Computed values

At the r2SCAN level, DyOsB2 [Pnma, orthorhombic] shows a room-temperature resistivity of 160.0 μΩ-cm.

At the HSE06 with spin–orbit coupling level, holes in BaBi2Ta2O9 [I4/mmm] shows a 300 K Seebeck coefficient when doped to 1e+18 carriers per cubic centimeter of 630 μV/K, a 300 K Seebeck coefficient when doped to 1e+19 carriers per cubic centimeter of 433 μV/K, a 300 K Seebeck coefficient when doped to 1e+20 carriers per cubic centimeter of 245 μV/K and a 300 K Seebeck coefficient when doped to 1e+21 carriers per cubic centimeter of 95 μV/K.

According to r2SCAN, 33R-SiC [R3m] has a position of the strongest infrared absorption band of 800 cm⁻¹, an intensity of the strongest IR band of 1684 km/mol, a total IR intensity of 2587 km/mol and a maximum polar-mode LO frequency ω_LO of 978 cm⁻¹. When SiC (cubic, F-43m) is measured, the zone-centre LO phonon is 972 cm⁻¹.

According to r2SCAN, NdS2 [P21/c] (remark: 4f levels left out) has an energy above the convex hull of 0.0 meV/atom and a mass density of 5.20 g/cm³. Experimentally, NdS2 (phase not stated) has a density of 5.32 g/cm³ (pycnometry).

According to HSE06 with spin–orbit coupling, p-type carriers in BaAgSeF [P4/nmm, tetragonal] has a 600 K Seebeck coefficient when doped to 1e+18 carriers per cubic centimeter of 609 μV/K, a 600 K Seebeck coefficient when doped to 1e+19 carriers per cubic centimeter of 412 μV/K, a 600 K Seebeck coefficient when doped to 1e+20 carriers per cubic centimeter of 222 μV/K and a 600 K Seebeck coefficient when doped to 1e+21 carriers per cubic centimeter of 87 μV/K.

According to r2SCAN, chalcopyrite magnesium silicon nitride (remark: signs depend on the cell's orientation) has an electronic contribution to the Pockels coefficient r63 of -0.13 pm/V and an electronic contribution to the Pockels coefficient r41 of -0.12 pm/V.

According to r2SCAN, KAuO [I4/mmm, tetragonal] (remark: without LO-TO splitting) has a highest optical phonon frequency at Γ of 555 cm⁻¹.

At the r2SCAN level, CaP2N4 [Cc, monoclinic] (evaluated at temperature T = 300 K) shows an upper cut-off frequency enclosing 50% of the integrated spectral thermal conductivity κ(ω) of 91 cm⁻¹ and an upper cut-off frequency enclosing 90% of the integrated spectral thermal conductivity κ(ω) of 412 cm⁻¹.